{"formula": "Ba3Pt4In2", "sg": "C2/m", "xc": "r2SCAN", "average interband ε₂ between 800 and 2500 nm": 28}
{"formula": "PtAu3Ga2", "sg": "Cmc21", "xc": "r2SCAN", "average interband ε₂ between 800 and 2500 nm": 48}
{"formula": "YPd2", "sg": "#63", "xc": "r2SCAN", "average interband ε₂ between 800 and 2500 nm": 19}
{"formula": "Pd6Zn", "sg": "R-3m", "xc": "r2SCAN", "average interband ε₂ between 800 and 2500 nm": 45}
{"formula": "ordered Mg0.5Zn0.5Au", "sg": "#194", "xc": "r2SCAN", "average interband ε₂ between 800 and 2500 nm": 30}
{"formula": "PdCuAg2", "sg": "#51", "xc": "r2SCAN", "average interband ε₂ between 800 and 2500 nm": 18}
{"formula": "La3Au2As4", "sg": "C2/m", "xc": "r2SCAN+rVV10", "average interband ε₂ between 800 and 2500 nm": 13}
{"formula": "TiFeNi6", "sg": "#123", "xc": "r2SCAN", "average interband ε₂ between 800 and 2500 nm": 50}
{"formula": "SrCaAgZn", "sg": "F-43m", "xc": "r2SCAN", "average interband ε₂ between 800 and 2500 nm": 11}
{"formula": "Li3Ac2InPb4", "sg": "#115", "xc": "r2SCAN", "average interband ε₂ between 800 and 2500 nm": 18}
{"formula": "Ba2Ag3InSn4", "sg": "#115", "xc": "r2SCAN", "average interband ε₂ between 800 and 2500 nm": 19}
{"formula": "CoPt3Bi8", "sg": "#10", "xc": "r2SCAN+rVV10", "average interband ε₂ between 800 and 2500 nm": 37}
{"formula": "Zr2Te3", "sg": "R-3", "xc": "r2SCAN+rVV10", "average interband ε₂ between 800 and 2500 nm": 19}
{"formula": "BaPd2GeSe4", "sg": "I-42m", "xc": "r2SCAN+rVV10", "average interband ε₂ between 800 and 2500 nm": 13}
{"formula": "ZrNiPdAl", "sg": "#186", "xc": "r2SCAN", "average interband ε₂ between 800 and 2500 nm": 22}
{"formula": "Ca2Cu3ZnSn4", "sg": "#115", "xc": "r2SCAN", "average interband ε₂ between 800 and 2500 nm": 21}
{"formula": "Sc2Pd6Ga", "sg": "#166", "xc": "r2SCAN", "average interband ε₂ between 800 and 2500 nm": 24}
{"formula": "Ta2Ru3In", "sg": "#123", "xc": "r2SCAN", "average interband ε₂ between 800 and 2500 nm": 20}
{"formula": "WAlGe", "sg": "#43", "xc": "r2SCAN", "average interband ε₂ between 800 and 2500 nm": 5.5}
{"formula": "Ce2PO2", "sg": "#164", "xc": "r2SCAN", "average interband ε₂ between 800 and 2500 nm": 1.9}
{"formula": "CrAlSi", "sg": "Fdd2", "xc": "r2SCAN", "average interband ε₂ between 800 and 2500 nm": 19}
{"formula": "PdPt2Ag", "sg": "#123", "xc": "r2SCAN", "average interband ε₂ between 800 and 2500 nm": 49}
{"formula": "YScCu2As4", "sg": "#99", "xc": "r2SCAN", "average interband ε₂ between 800 and 2500 nm": 19}
{"formula": "Hf2InP", "sg": "#160", "xc": "r2SCAN", "average interband ε₂ between 800 and 2500 nm": 26}